DFT results

## β-Ga2O3 (C2/m), As_O center, lowest-energy configuration for each charge state
r2SCAN meta-GGA results
remark: not checked against measurements
minimum principal component of the elastic dipole tensor, charge state +1, Fermi level at the valence band maximum (positive for expansion): 9.7 eV
middle principal elastic dipole moment at charge +1, Fermi level at VBM (sign convention: positive expands the crystal): 22.2 eV
highest elastic dipole principal value for the defect with charge +1, Fermi level at the top of the valence band (expansion positive): 25.4 eV

## wurtzite GaN (P63mc), Vac_N–F_N, minimum-energy geometry along the jump path
HSE06 hybrid DFT results
remark: the pair may not be bound; a rival form or path lies close; not checked against measurements
minimum principal component of the elastic dipole tensor, charge state +3, Fermi level at the valence band maximum (positive for expansion): 6.9 eV
middle principal elastic dipole moment at charge +3, Fermi level at VBM (sign convention: positive expands the crystal): 9.2 eV
highest elastic dipole principal value for the defect with charge +3, Fermi level at the top of the valence band (expansion positive): 12.1 eV

## B4 ZnO, Vac_O–F_O, minimum-energy geometry along the jump path
DFT (PBEsol) results
remark: a rival form or path lies close; not checked against measurements
minimum principal component of the elastic dipole tensor, charge state +1, Fermi level at the valence band maximum (positive for expansion): -5.2 eV
middle principal elastic dipole moment at charge +1, Fermi level at VBM (sign convention: positive expands the crystal): -4.3 eV
highest elastic dipole principal value for the defect with charge +1, Fermi level at the top of the valence band (expansion positive): -2.2 eV

## 4H-SiC (P63mc), Vac_Si–P_C, lowest-energy configuration for each charge state
DD-r2SCAN results
remark: not checked against measurements
minimum principal component of the elastic dipole tensor, charge state -3, Fermi level at the valence band maximum (positive for expansion): 13.9 eV
middle principal elastic dipole moment at charge -3, Fermi level at VBM (sign convention: positive expands the crystal): 15.7 eV
highest elastic dipole principal value for the defect with charge -3, Fermi level at the top of the valence band (expansion positive): 15.7 eV

## zincblende GaP, P_i center, lowest-energy configuration for each charge state
DD-r2SCAN results
remark: not checked against measurements
minimum principal component of the elastic dipole tensor, charge state +1, Fermi level at the valence band maximum (positive for expansion): 7.1 eV
middle principal elastic dipole moment at charge +1, Fermi level at VBM (sign convention: positive expands the crystal): 10.8 eV
highest elastic dipole principal value for the defect with charge +1, Fermi level at the top of the valence band (expansion positive): 22.2 eV

## ZnGaInO4 (P2/m), S_i center, cation-ordered cell, lowest-energy image of the migration path
HSE06 hybrid DFT results
remark: a rival form or path lies close; not checked against measurements
minimum principal component of the elastic dipole tensor for q = 0 (positive = expansive): 18.4 eV
intermediate principal elastic dipole component, charge 0 (sign convention: positive = expansive): 20.5 eV
maximum eigenvalue of the elastic dipole tensor P_ij for q = 0 (positive = expansive): 34.8 eV

## cubic In2O3, Mn_i center, minimum-energy geometry along the jump path
r2SCAN meta-GGA results
remark: depends on the cell's size; a rival form or path lies close; the supercell may bias an open shell's anisotropy; not checked against measurements
minimum principal component of the elastic dipole tensor, charge state +3, Fermi level at the valence band maximum (positive for expansion): 7.4 eV
middle principal elastic dipole moment at charge +3, Fermi level at VBM (sign convention: positive expands the crystal): 13.9 eV
highest elastic dipole principal value for the defect with charge +3, Fermi level at the top of the valence band (expansion positive): 19.0 eV

## HfO2 (Pca21), C on O's site next to Si on Hf's site, in its lowest form at each charge
DD-r2SCAN results
remark: not checked against measurements
minimum principal component of the elastic dipole tensor, charge state -2, Fermi level at the valence band maximum (positive for expansion): -6.1 eV
middle principal elastic dipole moment at charge -2, Fermi level at VBM (sign convention: positive expands the crystal): 10.0 eV
highest elastic dipole principal value for the defect with charge -2, Fermi level at the top of the valence band (expansion positive): 17.4 eV

## tetragonal rutile SnO2, F_O center, lowest-energy configuration for each charge state
HSE06 hybrid DFT results
remark: not checked against measurements
minimum principal component of the elastic dipole tensor, charge state +1, Fermi level at the valence band maximum (positive for expansion): -4.9 eV
middle principal elastic dipole moment at charge +1, Fermi level at VBM (sign convention: positive expands the crystal): 2.4 eV
highest elastic dipole principal value for the defect with charge +1, Fermi level at the top of the valence band (expansion positive): 6.5 eV

## ordered Hf0.5Zr0.5O2 (Pc), Fe_Hf center, atomically ordered alloy, global-minimum geometry for each charge state q
DD-r2SCAN results
remark: the supercell may bias an open shell's anisotropy; not checked against measurements
minimum principal component of the elastic dipole tensor, charge state -2, Fermi level at the valence band maximum (positive for expansion): 0.4 eV
middle principal elastic dipole moment at charge -2, Fermi level at VBM (sign convention: positive expands the crystal): 7.5 eV
highest elastic dipole principal value for the defect with charge -2, Fermi level at the top of the valence band (expansion positive): 8.1 eV

## wurtzite AlN (P63mc), Se_N center, lowest-energy configuration for each charge state
DD-r2SCAN results
remark: not checked against measurements
minimum principal component of the elastic dipole tensor for q = 0 (positive = expansive): 22.7 eV
intermediate principal elastic dipole component, charge 0 (sign convention: positive = expansive): 24.3 eV
maximum eigenvalue of the elastic dipole tensor P_ij for q = 0 (positive = expansive): 26.0 eV

## sapphire (Al2O3), Cu_i center, lowest-energy configuration for each charge state
r2SCAN meta-GGA results
remark: not checked against measurements
minimum principal component of the elastic dipole tensor, charge state +1, Fermi level at the valence band maximum (positive for expansion): 11.5 eV
middle principal elastic dipole moment at charge +1, Fermi level at VBM (sign convention: positive expands the crystal): 11.5 eV
highest elastic dipole principal value for the defect with charge +1, Fermi level at the top of the valence band (expansion positive): 28.4 eV

## β-Si3N4 (P63/m), interstitial H, in its lowest form at each charge
r2SCAN meta-GGA results
remark: not checked against measurements
minimum principal component of the elastic dipole tensor, charge state -1, Fermi level at the valence band maximum (positive for expansion): 2.9 eV
middle principal elastic dipole moment at charge -1, Fermi level at VBM (sign convention: positive expands the crystal): 5.0 eV
highest elastic dipole principal value for the defect with charge -1, Fermi level at the top of the valence band (expansion positive): 12.5 eV

## zincblende Si0.5Ge0.5 (F-43m), O_i–P_Ge, atomically ordered alloy, global-minimum geometry for each charge state q
HSE06 hybrid DFT results
remark: not checked against measurements
minimum principal component of the elastic dipole tensor, charge state +1, Fermi level at the valence band maximum (positive for expansion): -0.6 eV
middle principal elastic dipole moment at charge +1, Fermi level at VBM (sign convention: positive expands the crystal): -0.5 eV
highest elastic dipole principal value for the defect with charge +1, Fermi level at the top of the valence band (expansion positive): 12.4 eV

## cubic AlAs, N_i center, minimum-energy geometry along the jump path
DFT (PBEsol) results
remark: not checked against measurements
minimum principal component of the elastic dipole tensor, charge state -1, Fermi level at the valence band maximum (positive for expansion): 0.8 eV
middle principal elastic dipole moment at charge -1, Fermi level at VBM (sign convention: positive expands the crystal): 3.1 eV
highest elastic dipole principal value for the defect with charge -1, Fermi level at the top of the valence band (expansion positive): 7.4 eV

## Si-I, O_i–Vac_Si, lowest-energy configuration for each charge state
r2SCAN meta-GGA results
minimum principal component of the elastic dipole tensor, charge state -1, Fermi level at the valence band maximum (positive for expansion): -16.3 eV
middle principal elastic dipole moment at charge -1, Fermi level at VBM (sign convention: positive expands the crystal): -5.3 eV
highest elastic dipole principal value for the defect with charge -1, Fermi level at the top of the valence band (expansion positive): 1.3 eV

## hcp Co (P63/mmc), vacancy of Co
RPBE results
remark: this method missed its lab check
lowest eigenvalue of the elastic dipole tensor (positive for lattice expansion): -4.1 eV
median of the three elastic dipole tensor eigenvalues (positive when the crystal tends to expand): -4.1 eV
largest principal value of the elastic dipole tensor (positive for lattice expansion): -3.2 eV

## Si2N2O (Cmc21), Vac_N center, lowest-energy configuration for each charge state
DD-r2SCAN results
remark: not checked against measurements
minimum principal component of the elastic dipole tensor, charge state -1, Fermi level at the valence band maximum (positive for expansion): -14.7 eV
middle principal elastic dipole moment at charge -1, Fermi level at VBM (sign convention: positive expands the crystal): 3.6 eV
highest elastic dipole principal value for the defect with charge -1, Fermi level at the top of the valence band (expansion positive): 8.8 eV

## hexagonal GeO2, H_i–F_O, lowest-energy configuration for each charge state
DD-r2SCAN results
remark: the pair may not be bound; not checked against measurements
minimum principal component of the elastic dipole tensor, charge state +2, Fermi level at the valence band maximum (positive for expansion): -5.3 eV
middle principal elastic dipole moment at charge +2, Fermi level at VBM (sign convention: positive expands the crystal): -0.5 eV
highest elastic dipole principal value for the defect with charge +2, Fermi level at the top of the valence band (expansion positive): 3.2 eV

## Ge-I, H_i center, lowest-energy configuration for each charge state
HSE06 hybrid DFT results
minimum principal component of the elastic dipole tensor, charge state -1, Fermi level at the valence band maximum (positive for expansion): 1.9 eV
middle principal elastic dipole moment at charge -1, Fermi level at VBM (sign convention: positive expands the crystal): 1.9 eV
highest elastic dipole principal value for the defect with charge -1, Fermi level at the top of the valence band (expansion positive): 2.2 eV

## hexagonal La2O3 (P-3m1), Ge_La center, lowest-energy configuration for each charge state
r2SCAN meta-GGA results
remark: not checked against measurements
minimum principal component of the elastic dipole tensor, charge state -1, Fermi level at the valence band maximum (positive for expansion): 1.3 eV
middle principal elastic dipole moment at charge -1, Fermi level at VBM (sign convention: positive expands the crystal): 2.7 eV
highest elastic dipole principal value for the defect with charge -1, Fermi level at the top of the valence band (expansion positive): 5.2 eV

## cubic diamond (C), Au_i center, minimum-energy geometry along the jump path
HSE06 hybrid DFT results
remark: the same calculation in r2SCAN missed its lab check
minimum principal component of the elastic dipole tensor, charge state +1, Fermi level at the valence band maximum (positive for expansion): 50.2 eV
middle principal elastic dipole moment at charge +1, Fermi level at VBM (sign convention: positive expands the crystal): 62.3 eV
highest elastic dipole principal value for the defect with charge +1, Fermi level at the top of the valence band (expansion positive): 106.2 eV

## alpha-quartz SiO2 (P3221), Ir_i center, lowest-energy configuration for each charge state
DD-r2SCAN results
remark: the supercell may bias an open shell's anisotropy; not checked against measurements
minimum principal component of the elastic dipole tensor for q = 0 (positive = expansive): 0.8 eV
intermediate principal elastic dipole component, charge 0 (sign convention: positive = expansive): 2.8 eV
maximum eigenvalue of the elastic dipole tensor P_ij for q = 0 (positive = expansive): 16.3 eV

## HfSiO4 (I41/amd), interstitial F, in the lowest form on its migration path
DFT (PBEsol) results
remark: a rival form or path lies close; not checked against measurements
minimum principal component of the elastic dipole tensor, charge state +1, Fermi level at the valence band maximum (positive for expansion): 3.5 eV
middle principal elastic dipole moment at charge +1, Fermi level at VBM (sign convention: positive expands the crystal): 14.5 eV
highest elastic dipole principal value for the defect with charge +1, Fermi level at the top of the valence band (expansion positive): 18.8 eV